DFT results

Compound & System & Theory & Remark & Result \\
\hline
SiH3CH3* ⟶ CH3* + SiH3* on Ni/Si-terminated NiSi(111) with an Cl areal density of 6.9 atoms per nm² & lateral cell area: 1.16 nm² & harmonic transition-state theory on rev-vdW-DF2 & this method missed its lab check on clean surfaces' barriers; the layer rearranges into a higher form than its reference, and a lower one may exist; the barrier may be too high, as the path starts above the reactants' lowest state; the saddle has no imaginary mode on a rigid slab & log10 of the backward rate constant in s⁻¹ (300 °C, per site at unit coverages) -5.7 \\
surface reaction MoF5* + SiI3* ⟶ MoF4* + SiFI3* on the Si-terminated Mo5Si3(110) slab & - & harmonic transition-state theory on r²SCAN+rVV10//rev-vdW-DF2 & the same calculation in rev-vdW-DF2 missed its lab check on barriers; a lower minimum than the products' lies just after the saddle & log10 of the backward rate constant in s⁻¹ (300 °C, per site at unit coverages) 10.9 \\
elementary step SiH3Cl* → SiH2Cl* + H* on the Si termination of CoSi2(111) at 5.4 nm⁻² Co precoverage & lateral cell area: 1.12 nm² & harmonic transition-state theory on rev-vdW-DF2 & this method missed its lab check on clean surfaces' barriers; DFT didn't follow the whole path & log10 of the backward rate constant in s⁻¹ (300 °C, per site at unit coverages) 10.1; log10 of the reaction probability per collision from the gas (300 °C) 0.0 \\
reaction Ni(EtCp)2* → Ni(cyclo[C(CHCH3)CHCHCHCH])(EtCp)* + H* on Al/Ni-terminated NiAl(110) & - & harmonic transition-state theory on rev-vdW-DF2 & this method missed its lab check on barriers; an adsorbate's ring lies on the surface, and has nearly left its metal & log10 of the backward rate constant in s⁻¹ (300 °C, per site at unit coverages) 3.1 \\
RuCl2(CO)3* + B* → RuCl(CO)3* + BCl* step on the (0001) surface of Ru & - & harmonic transition-state theory on optB88-vdW//rev-vdW-DF2 & the same calculation in rev-vdW-DF2 missed its lab check on barriers; a ligand is bound by another atom than usual & log10 of the backward rate constant in s⁻¹ (300 °C, per site at unit coverages) 1.6 \\
reaction RhCp(CO)2* + O* → Rh(CO)2* + cyclo[CH(O)CHCHCHCH]* on Rh(100) & - & harmonic transition-state theory on optB88-vdW//rev-vdW-DF2 & the same calculation in rev-vdW-DF2 missed its lab check on barriers; the path's real top is probably higher; only an estimate, as no saddle converged & log10 of the backward rate constant in s⁻¹ (300 °C, per site at unit coverages) 2.8 \\
splitting of AlH(CH3)2* into AlH(CH3)* and CH3* on the aluminum-terminated (001) face of theta-CuAl2 after preadsorption of 6.8 iodine atoms per square nanometer & lateral cell area: 1.46 nm² & harmonic transition-state theory on optB88-vdW//rev-vdW-DF2 & the same calculation in rev-vdW-DF2 missed its lab check on clean surfaces' barriers; the surface itself rearranges & log10 of the backward rate constant in s⁻¹ (300 °C, per site at unit coverages) 3.8; log10 of the reaction probability per collision from the gas (300 °C, if the layer doesn't block it) -5.2 \\
elementary step SiH3CH3* → CH3* + SiH3* on the Si-terminated C54-TiSi2(111) slab bearing 17.6 Ti per nm² & lateral cell area: 1.36 nm² & harmonic transition-state theory on r²SCAN+rVV10//rev-vdW-DF2 & the same calculation in rev-vdW-DF2 missed its lab check on clean surfaces' barriers; the program warned about an electronic state; an adsorbed state may be short-lived; the barrier may be far too high, as the path may not begin at the reactant's lowest pose; the path may rise further; only an estimate, as no saddle converged; further bonds break past the saddle & log10 of the backward rate constant in s⁻¹ (300 °C, per site at unit coverages) -7.1 \\
reaction Ru(C2H5)Cl(CO)3* + H* → RuCl(CO)3* + C2H6* on the Al/Ru-terminated RuAl(110) surface & - & harmonic transition-state theory on RPBE//rev-vdW-DF2 & - & log10 of the backward rate constant in s⁻¹ (300 °C, per site at unit coverages) -2.2 \\
HCHO* → CH2* + O* on Cp-precovered Ir(111) (1.9 Cp/nm²) & lateral cell area: 1.61 nm² & harmonic transition-state theory on RPBE//rev-vdW-DF2 & an adsorbed state may be short-lived; the layer has a lower arrangement that the search missed & log10 of the backward rate constant in s⁻¹ (300 °C, per site at unit coverages) 4.1 \\
reaction of adsorbed H2O with adsorbed Cl to give adsorbed HCl and adsorbed OH on Mo(110) pre-covered with 5.3 Cl atoms per nm² & lateral cell area: 1.12 nm² & harmonic transition-state theory on RPBE//rev-vdW-DF2 & an adsorbed state may be short-lived; the saddle has no imaginary mode on a rigid slab; the layer rearranges into a higher form than its reference, and a lower one may exist & log10 of the backward rate constant in s⁻¹ (300 °C, per site at unit coverages) 11.9 \\
CH2CH* → C2H2* + H* on Si/Ti-terminated Ti5Si3(0001) & - & harmonic transition-state theory on r²SCAN+rVV10//rev-vdW-DF2 & the same calculation in rev-vdW-DF2 missed its lab check on barriers; run without spin, with rev-vdW-DF2's change with spin added; the program warned about an electronic state; no saddle, as the path falls straight to the products & log10 of the backward rate constant in s⁻¹ (300 °C, per site at unit coverages) -4.7 \\